DFT results

When Co2Si(100) [Pnma] deposited on Y2SiO5(20-1) [C2/c] is calculated with r²SCAN+rVV10 (remark: this method failed a lab check: work of separation), the work of separation per unit area is 1.67 J m⁻².

We ran r²SCAN+rVV10 on Tl(0001) [P6_3/mmc] deposited on TiO2(100) [P4_2/mnm] and found that its minimum distance across the interface d_min is 2.55 Å and its interfacial dipole shift is -1.79 eV.

When a Pt2Ge3(100) [Pnma] contact to NiF2(110) [P4_2/mnm] is calculated with r²SCAN+rVV10 with HSE06 band edges (remark: this method failed a lab check: a barrier's change between two metals on one substrate), the Φ_Bn is 2.69 eV and the Φ_Bp is 3.30 eV.

We ran r²SCAN with HSE06 band edges on crystalline W3MoC4 on amorphous Al2O3 with 7 O/nm² between them (remark: a learned potential made the glass; doubtful) and found that its Φ_Bp is 3.647 eV.